Computed values

Crystal & Symmetry & Case & Method & Remark & Result & experiment \\
\hline
ZrTi3N4 & Pmmm, No. 47 & Hf substituting for Ti (site 1 of 2), 1 in 12 & r²SCAN & - & cell parameter a 3.079 Å; b 4.370 Å; lattice parameter c 6.167 Å; average distance from the dopant site to its 6 nearest neighbors 2.199 Å; change in average atomic volume 1.294 % & - \\
AuTlS2 & P4/mbm, No. 127 & - & vdW-DF3-opt2 & - & cell volume per atom 24.4 Å3/atom & - \\
Nb5S2 & P-1, No. 2 & neutral missing Nb atom (13-fold site), 28-atom cell & r²SCAN & - & maximum host-atom displacement Δr_max 0.340 Å & - \\
La2PtSn2 & C2/m & (010) surface, 9.3 Å film & GGA-PBEsol & - & γ_surf 1.21 J m-2 & - \\
SrTiO3 & P21/m & - & HSE12s & - & calculated Eg 6.07 eV & SrTiO3 (perovskite, Pm-3m): band gap 3.25 eV (indirect) \\
PtAu & Cmmm, No. 65 & (100) slab, 9.7 Å film & r2SCAN+SOC & - & calculated Eg 0.00 eV & bulk Au0.5Pt0.5 (alloy): band gap 0 eV (metallic, no gap) \\
ScHf4Zn5 & P4/mmm, No. 123 & - & GGA-PBEsol & - & density of states N(E) averaged over approximately EF ± 0.4 eV 0.590 states/eV per atom & - \\
Co8C3N & C2/m, No. 12 & - & PET-OMat-S (machine-learned potential) & - & heat of formation 0.06 eV per atom & - \\
Sr2NiCu3Si2 & P3m1, No. 156 & (11-20) slab, 8.1 Å film & HSE03 & - & work function φ 3.31 eV & - \\
BaAlGa3O7 & P63, No. 173 & - & TPSS & doubtful: it includes the strain energy of another functional's geometry & BaGa4O7–BaAl4O7 mixing energy (P63/m endmembers as reference) -6.734 meV/atom & - \\
YCuSe2 & P3m1 & neutral Cu vacancy, 36-atom cell & r²SCAN & - & calculated largest Eg near the Fermi energy 1.534 eV & - \\
BaLaNO & Pca21 & (100) surface, 11.1 Å film & r²SCAN & - & E_vac − E_VBM 2.03 eV & - \\
ZnTe (zinc telluride) & P42/mnm, No. 136 & - & HSE06 & - & calculated Eg 2.25 eV & ZnTe (F-43m): band gap 2.2 eV (approximate) \\
TiMoSe2Te2 & P3m1, No. 156 & Bi substituting for Se (next to 3 Ti), 1 in 8 & r2SCAN+rVV10 & - & cell parameter a 3.506 Å; lattice parameter c 13.76 Å; average distance from the dopant site to its 3 nearest neighbors 2.899 Å; change in average atomic volume 1.349 % & - \\
B4PAsSb2 & R3m, No. 160 & (11-20) slab, 3.5 Å film & r²SCAN & - & electron affinity (EA) 4.03 eV & - \\
HfZrTaS6 & P312, No. 149 & atomically thin sheet, 1 layer & TM & - & work function φ 5.23 eV & - \\
GaAlPSb & Cm & (010) surface, 6.1 Å film & GGA-PBEsol & - & calculated Eg 0.59 eV & - \\
CaZnOS & P63mc & (11-20) surface, 3.7 Å film & r2SCAN+D3(BJ)-ATM & - & electron affinity (EA) 2.11 eV & - \\
Ba2CuO2F2 & I4/mmm & neutral O interstitial, 35-atom cell & r²SCAN & - & maximum host-atom displacement Δr_max 2.166 Å & - \\
SrCaAg & C2/m, No. 12 & (001) slab, 14.5 Å film & r2SCAN+D3(BJ) & - & γ_surf 0.66 J m-2 & - \\
Mo2NbVSe8 & Pmm2, No. 25 & - & GGA-PBEsol & doubtful: it includes the strain energy of another functional's geometry & MoVSe4–MoNbSe4 mixing energy (Pmma endmembers as reference) 2.970 meV/atom & - \\
Sc3Bi2Se & C2/m, No. 12 & S substituting for Se, 1 in 6 & r2SCAN-L & - & density of states N(E) averaged over approximately EF ± 0.4 eV 0.475 states/eV per atom & - \\
TaMoS2Se2 & P2/m & sheet, 3 layers & r2SCAN+D3(BJ) & - & density of states N(E) averaged over approximately EF ± 0.2 eV 0.475 states/eV per atom & - \\
CsCu2Cl2I & P21/m & - & HSE06 & - & cell parameter a 7.776 Å; b 5.696 Å; lattice parameter c 8.956 Å; crystallographic density Dx 4.103 g/cm³; mean distance to the closest neighbouring atom 2.605 Å; conventional unit cell angle β 110.9 ° & - \\